First-principles data

compound  symmetry  system  method  remark  result
β-LiGaO2 (100)  -  8.1 Å film  PBEsol  -  mean distance to the nearest neighbour 1.807 Å; distance between the film's outermost nuclei 6.292 Å; shortest distance between two atoms 1.761 Å
LuNi4As2 (001)  P4_2/mnm  9.3 Å film  PBEsol  -  mean distance to the nearest neighbour 2.388 Å; distance between the film's outermost nuclei 7.741 Å; shortest distance between two atoms 2.271 Å
marcasite FeTe2 (001)  Pnnm  9.6 Å film  PBEsol  doubtful  mean distance to the nearest neighbour 2.431 Å; distance between the film's outermost nuclei 7.737 Å; shortest distance between two atoms 2.373 Å
Sn2Si3C4Ge (11-20)  R3m  6.8 Å film  PBEsol  -  mean distance to the nearest neighbour 1.980 Å; distance between the film's outermost nuclei 6.692 Å; shortest distance between two atoms 1.800 Å
wurtzite CdSe  P63mc  (10-10) surface, 15.2 Å film  r2SCAN  -  mean distance to the nearest neighbour 2.615 Å; distance between the film's outermost nuclei 12.99 Å; shortest distance between two atoms 2.531 Å
TiAl (110)  Pmmm  7.1 Å film  PBEsol  -  mean distance to the nearest neighbour 2.747 Å; distance between the film's outermost nuclei 4.784 Å; shortest distance between two atoms 2.714 Å
Ti2Ni2GeSi (100)  Pmn2_1  5.5 Å film  PBEsol  -  mean distance to the nearest neighbour 2.372 Å; distance between the film's outermost nuclei 4.214 Å; shortest distance between two atoms 2.237 Å
TaSe2  P6_3/mmc  two-dimensional (2D) nanosheet, 2 layers  PBE+D3(BJ)  -  mean distance to the nearest neighbour 2.596 Å; height between the outermost atoms 9.726 Å; mean spacing of the layers 6.360 Å
ordered NiGe0.5Si0.5 (100)  Pmn2_1  10.2 Å film  PBE  -  mean distance to the nearest neighbour 2.301 Å; distance between the film's outermost nuclei 8.634 Å; shortest distance between two atoms 2.241 Å
B2 W0.5Mo0.5 (110)  Pm-3m  6.7 Å film  PBEsol  -  mean distance to the nearest neighbour 2.661 Å; distance between the film's outermost nuclei 4.339 Å; shortest distance between two atoms 2.643 Å
WRh3 (0001)  P6_3/mmc  10.8 Å film  PBEsol  -  mean distance to the nearest neighbour 2.602 Å; distance between the film's outermost nuclei 8.644 Å; shortest distance between two atoms 2.582 Å
PbSiC2 (11-20)  R3m  3.4 Å film  PBE  -  mean distance to the nearest neighbour 1.884 Å; distance between the film's outermost nuclei 1.887 Å; shortest distance between two atoms 1.764 Å
ZnO (110)  F-43m  9.7 Å film  r2SCAN  -  mean distance to the nearest neighbour 1.927 Å; distance between the film's outermost nuclei 8.084 Å; shortest distance between two atoms 1.858 Å
monoclinic CoGe (100)  C2/m  17.4 Å film  PBE  -  mean distance to the nearest neighbour 2.382 Å; distance between the film's outermost nuclei 16.00 Å; shortest distance between two atoms 2.307 Å
ordered InSe0.5S0.5  P-3m1  two-dimensional (2D) nanosheet, 3 layers  PBE+D3(BJ)  -  mean distance to the nearest neighbour 2.593 Å; height between the outermost atoms 21.72 Å; mean spacing of the layers 8.223 Å
SnGeS2Te2  -  two-dimensional (2D) nanosheet  PBE  -  mean distance to the nearest neighbour 2.622 Å; height between the outermost atoms 3.843 Å; lattice constant a 3.679 Å; lattice constant b 13.36 Å; mean distance from Te to its 3 nearest neighbours 2.879 Å